[DFT-r2SCAN] Ag1 Fe2 Pd9 in P4/mmm: states at the Fermi level = 0.72 per eV per atom
[DFT-r2SCAN] Ni4 Sb1 in Imma: states at the Fermi level = 0.94 per eV per atom
[DFT-r2SCAN] Pd2 Y1 Zn3 in P6/mmm: states at the Fermi level = 0.50 per eV per atom
[DFT-r2SCAN] Al2 Mg1 Pt1 in Cmcm: states at the Fermi level = 0.32 per eV per atom
[r²SCAN+U] Cr1 Mg14 Ni1 O16 in P4/mmm: states at the Fermi level = 0.029 per eV per atom
[DFT-r2SCAN] Ga2 Mn6 Sn4 Zr1 in P6/mmm: states at the Fermi level = 0.56 per eV per atom
[DFT-r2SCAN] La1 Lu1 O2 in R3̄m: states at the Fermi level = 0.16 per eV per atom
[DFT-r2SCAN] Ba4 Ga1 In3 in Pmm2: states at the Fermi level = 0.31 per eV per atom
[DFT-r2SCAN] Y6SnGe2S3 in C2/m: states at the Fermi level = 0.22 per eV per atom
[DFT-r2SCAN] S4 Sb2 Yb1 in Pnma: states at the Fermi level = 0.72 per eV per atom
[DFT-r2SCAN] Sn1 Ti12 Zn3 in Pmmm: states at the Fermi level = 0.61 per eV per atom
[DFT-r2SCAN] Nb1 Ti1 Zn2 in P4/mmm: states at the Fermi level = 0.59 per eV per atom